First-principles data

[r2SCAN+rVV10] Dy3Se2 (R-3m): mass density = 8.33 g/cm3, energy relative to the most stable decomposition products = 2 meV per atom, electronic density of states at the Fermi level N(EF) = 0.49 per eV per atom